crystal, symmetry, system, functional, density of states within about 0.4 eV of the Fermi energy [states/eV per atom]
Zr8C4O, P-4m2, "neutral interstitial zirconium, 26-atom host supercell", LDA, 0.582
Ta3RuSe8, Cm, "neutral tantalum vacancy (site 1 of 2), 24-atom host supercell", r²SCAN, 0.551